Computed values

We ran r2SCAN+rVV10 on SiH3(NMe2) adsorbed on hydroxylated monoclinic HfO2(-111), with 2.3 terminal OH, 2.3 bridging OH and 2.3 H2O per nm² (adsorbed as the whole molecule, 0.76 per square nanometre) (remark: not checked against measurements) and found that its adsorption energy, defined as E(adsorbate/surface) − E(surface) − E(free adsorbate) is -1.01 eV.
When the reaction MoCl5 → MoCl4* + Cl* at a full inhibitor layer of butanethiol (bound by BuSH → C4H9S* + ½ H2; 5.6 per nm²), less one molecule per cell, on clean TiN (100) facet (A = 1.78 nm² per cell) is calculated with r2SCAN+rVV10 (remark: not checked against measurements; other bonds change too; the inhibitors move aside, over an unknown barrier; the reference layer relaxed to a lower form), the energy of the adsorbed products relative to the separated reactants is -2.81 eV.
When N on As's site next to Si on As's site in zinc-blende GaAs [F-43m] (charge -1) is calculated with r2SCAN meta-GGA (remark: such values missed their lab check; one k-point can split like atoms by about 0.3 eV), the average change in arsenic 3d binding energy from its perfect-crystal value for 4 atoms 3.4 Å from the defect center (initial-state approximation) is -0.28 eV, the As 3d E$_{B}$(defective) − E$_{B}$(pristine) in the initial-state picture for an atom 4.3 Å from the defect centre is -0.18 eV, the average change in arsenic 3d binding energy from its perfect-crystal value for 2 atoms 4.5 Å from the defect center (initial-state approximation) is -0.30 eV, the average change in arsenic 3d binding energy from its perfect-crystal value for 3 atoms 5.1 Å from the defect center (initial-state approximation) is -0.15 eV and the As 3d E$_{B}$(defective) − E$_{B}$(pristine) in the initial-state picture for an atom 5.8 Å from the defect centre is -0.15 eV.
We ran r2SCAN meta-GGA on a regular C-C bond with added H near the interface of SiO2 on the polar faces of 4H-SiC (model 4) (interface 1 (SiO$_{2}$ on the silicon face, (0001), of 4H-SiC), 1.1 Å into the 4H-SiC) (remark: one site in one model; the defect moves or rebonds away from this site; not checked against measurements) and found that its E$_{bind}$ of H (isolated-atom reference, positive = stable against loss of the atom), same charge -1 with and without the atom is 3.45 eV and its energy released on binding a free H atom with the Fermi level at the bottom of the 4H-SiC conduction band is 2.31 eV.